DFT results

Task: estimate the HSE06 result for Pb3STe2 (Immm) (+1.5% biaxial strain in the (010) plane).
Answer: average volume per atom 33 Å³/atom

Q: What does r2SCAN give for Ni2LaAsN (Cmcm) (+1.5% shear strain between [001] and [010])?
A: The ⟨dNN⟩ is 2.161 Å, the shortest Ni–neighbor distance in the first coordination shell is 1.955 Å and the maximum first-shell Ni–neighbour separation r_max is 1.956 Å.

Q: What does PBEsol give for 2H-LiTaS2 (P63/mmc)?
A: The formation enthalpy is -1.4 eV per atom.

Q: What does r²SCAN-L give for Ga3Sc4Ge (Pmm2)?
A: The near-Fermi-level density of states (DOS, window half-width ≈ 0.2 eV) is 0.789 states/eV per atom.